Computed values

crystal; space group; method; result
Rh2CrGe; I4/mmm; DFT (r2SCAN); "bare intraband plasma frequency ħω_p 2.57 eV; minimum unscreened ħω_p over polarizations 2.13 eV; lowest plasmon energy 14.90 eV; αs (opaque sample) 41 %; visible transmittance T_vis at a film thickness of 10 nm 10 %; hyperbolic bandwidth 0.00 eV"
Ca2Rh5ZnAs2; P4/mbm; DFT (r2SCAN); "bare intraband plasma frequency ħω_p 2.84 eV; minimum unscreened ħω_p over polarizations 1.70 eV; lowest plasmon energy 11.67 eV; plasmonic figure of merit −ε′/ε″ at 633 nm 0.14; αs (opaque sample) 44 %; visible transmittance T_vis at a film thickness of 10 nm 28 %"
SrRh; Cmcm; DFT (r2SCAN); "bare intraband plasma frequency ħω_p 3.25 eV; minimum unscreened ħω_p over polarizations 2.49 eV; lowest plasmon energy 6.76 eV; αs (opaque sample) 54 %; visible transmittance T_vis at a film thickness of 10 nm 27 %; hyperbolic bandwidth 0.00 eV"
YScRuPd; F-43m; DFT (r2SCAN); "bare intraband plasma frequency ħω_p 4.19 eV; lowest plasmon energy 11.82 eV; plasmonic figure of merit −ε′/ε″ at 633 nm 0.56; αs (opaque sample) 39 %; visible transmittance T_vis at a film thickness of 10 nm 37 %; mean imaginary dielectric constant ε₂ due to interband transitions at wavelengths of 800 to 2500 nm 41"
IrAsO4; I41md; DFT (r2SCAN); "bare intraband plasma frequency ħω_p 1.54 eV; minimum unscreened ħω_p over polarizations 1.18 eV; lowest plasmon energy 17.32 eV; interband absorption edge 0.78 eV; αs (opaque sample) 76 %; visible transmittance T_vis at a film thickness of 10 nm 66 %"
ThCr2Si2-type SrRh2As2; -; DFT (r2SCAN); "bare intraband plasma frequency ħω_p 4.10 eV; minimum unscreened ħω_p over polarizations 4.02 eV; lowest plasmon energy 15.64 eV; αs (opaque sample) 49 %; visible transmittance T_vis at a film thickness of 10 nm 34 %; hyperbolic bandwidth 0.00 eV"
hcp Cd; -; DFT (r2SCAN); "bare intraband plasma frequency ħω_p 7.97 eV; minimum unscreened ħω_p over polarizations 7.92 eV; lowest plasmon energy 8.34 eV; plasmonic figure of merit −ε′/ε″ at 633 nm 0.85; αs (opaque sample) 21 %; visible transmittance T_vis at a film thickness of 10 nm 11 %"
RhZn2Al; I-4m2; DFT (r2SCAN); "bare intraband plasma frequency ħω_p 5.22 eV; minimum unscreened ħω_p over polarizations 4.47 eV; lowest plasmon energy 16.06 eV; αs (opaque sample) 47 %; visible transmittance T_vis at a film thickness of 10 nm 32 %; hyperbolic bandwidth 0.00 eV"
TmRh4B4; P42/nmc; DFT (r2SCAN); "bare intraband plasma frequency ħω_p 3.75 eV; minimum unscreened ħω_p over polarizations 3.33 eV; lowest plasmon energy 19.13 eV; plasmonic figure of merit −ε′/ε″ at 633 nm 0.03; αs (opaque sample) 44 %; visible transmittance T_vis at a film thickness of 10 nm 24 %"
Sc6Sn2B; Fm-3m; DFT (r2SCAN); "bare intraband plasma frequency ħω_p 2.60 eV; lowest plasmon energy 14.46 eV; αs (opaque sample) 53 %; visible transmittance T_vis at a film thickness of 10 nm 26 %; mean imaginary dielectric constant ε₂ due to interband transitions at wavelengths of 800 to 2500 nm 16"
TaAu5; P4/mmm; DFT (r2SCAN); "bare intraband plasma frequency ħω_p 6.05 eV; minimum unscreened ħω_p over polarizations 5.06 eV; lowest plasmon energy 11.24 eV; plasmonic figure of merit −ε′/ε″ at 633 nm 1.0; αs (opaque sample) 31 %; visible transmittance T_vis at a film thickness of 10 nm 36 %"
ScRhIrSi2; I-4m2; DFT (r2SCAN); "bare intraband plasma frequency ħω_p 4.49 eV; minimum unscreened ħω_p over polarizations 3.91 eV; lowest plasmon energy 18.49 eV; αs (opaque sample) 45 %; visible transmittance T_vis at a film thickness of 10 nm 27 %; hyperbolic bandwidth 0.00 eV"